Calculated properties

Calculations on LiF in Fm-3m (-0.8% uniaxial strain along [001]) with PBEsol yield a density of 2.705 g/cm³, a mean distance to the nearest neighbour of 1.983 Å, a shortest distance from Li to its first shell of neighbours of 1.983 Å, a longest distance from Li to its first shell of neighbours of 2.003 Å and a mean transverse strain of 0.214 %. Experimentally, unstrained LiF (cubic, Fm-3m) has a density of 2.635 g/cm³ (293 K).

With PBEsol, we obtain for LiGa in Fd-3m, cubic a density of 4.371 g/cm³.

Calculations on ordered In0.75Al0.25N in P-43m, cubic with PBE yield a density of 6.108 g/cm³, a mean distance to the nearest neighbour of 2.026 Å, a lattice constant a of 4.880 Å and a mean distance from the In site to its 4 nearest neighbours of 2.180 Å.

Calculations on BaSnTi2O6 in Pmm2 with PBEsol yield a density of 5.723 g/cm³, a mean distance to the nearest neighbour of 2.005 Å, a lattice constant a of 3.903 Å, a lattice constant b of 7.768 Å, a lattice constant c of 4.285 Å and a mean distance from the Sn site to its 8 nearest neighbours of 2.606 Å.

Calculations on AgIn in Pm-3m, cubic with PBE yield a density of 8.618 g/cm³, a mean distance to the nearest neighbour of 3.032 Å, a lattice constant a of 3.501 Å and a mean distance from the In site to its 8 nearest neighbours of 3.032 Å.

Calculations on Al2AsSb in P-4m2 with PBEsol yield a density of 4.000 g/cm³, a mean distance to the nearest neighbour of 2.535 Å, a lattice constant a of 4.190 Å, a lattice constant c of 5.926 Å and a mean distance from the Al site to its 4 nearest neighbours of 2.568 Å.

With r²SCAN, we obtain for ordered ZnS0.5Se0.5 in Cm, monoclinic a density of 4.754 g/cm³, a mean distance to the nearest neighbour of 2.367 Å, a lattice constant a of 14.48 Å, a lattice constant b of 3.903 Å, a lattice constant c of 6.756 Å and a β of the conventional cell of 117.8 °.

With PBE, we obtain for Ni3AlBi in P-6m2, hexagonal a density of 8.803 g/cm³, a mean distance to the nearest neighbour of 2.429 Å, a lattice constant a of 4.250 Å, a lattice constant c of 4.970 Å and a mean distance from the Al site to its 8 nearest neighbours of 2.666 Å.

With PBEsol, we obtain for ordered Hf0.5Zr0.5O2 in I4_1/a, tetragonal a density of 8.438 g/cm³, a mean distance to the nearest neighbour of 2.060 Å, a lattice constant a of 5.048 Å, a lattice constant c of 10.31 Å and a shortest distance from Zr to another atom of 2.078 Å.

Calculations on TaTiW2 in F-43m, cubic with PBEsol yield a density of 15.42 g/cm³, a mean distance to the nearest neighbour of 2.753 Å, a lattice constant a of 6.357 Å and a mean distance from the Ti site to its 8 nearest neighbours of 2.753 Å.

With PBEsol, we obtain for LiScN2Br2 in P2_1/c, monoclinic a density of 2.942 g/cm³, a mean distance to the nearest neighbour of 1.990 Å, a lattice constant a of 5.184 Å, a lattice constant b of 7.038 Å, a lattice constant c of 7.454 Å and a β of the conventional cell of 95.76 °.

With r²SCAN, we obtain for Mo3C2 in P6_3/mmc, hexagonal a density of 8.500 g/cm³, a mean distance to the nearest neighbour of 2.103 Å, a lattice constant a of 3.095 Å, a lattice constant c of 14.69 Å and a mean distance from the Mo site to its first shell of neighbours of 2.149 Å. Measurements on Mo3C2 (P63/mmc) find a = 3, c = 14.55 Å (η (hexagonal), annealed at 2000 C, 40 at.% total C, X-ray diffraction).

Calculations on ordered Hf0.5Zr0.5S2 in P2/m, monoclinic with PBE+D3(BJ) yield a density of 5.088 g/cm³, a mean distance to the nearest neighbour of 2.539 Å, a lattice constant a of 5.735 Å, a lattice constant b of 3.615 Å, a lattice constant c of 6.263 Å and a β of the conventional cell of 90.01 °.

Calculations on TiSiO4 in F-43m, cubic (-1.5% biaxial strain in the (001) plane) with PBE yield a density of 1.865 g/cm³, a mean distance to the nearest neighbour of 1.658 Å, a shortest distance from Ti to its first shell of neighbours of 1.805 Å, a longest distance from Ti to its first shell of neighbours of 1.805 Å and a strain normal to the (001) plane of 2.213 %.

Calculations on CrTaN2 in R-3m, rhombohedral with PBEsol yield a density of 11.50 g/cm³, a mean distance to the nearest neighbour of 2.092 Å, a lattice constant a of 3.055 Å, a lattice constant c of 13.98 Å and a mean distance from the Ta site to its 6 nearest neighbours of 2.161 Å.

With PBE, we obtain for Al in Im-3m a density of 2.654 g/cm³, a mean distance to the nearest neighbour of 2.799 Å, a lattice constant a of 3.232 Å and a shortest distance from Al to another atom of 2.799 Å. When Al (phase not stated) is measured, the density is 2.7 g/cm³ (293 K, cubic).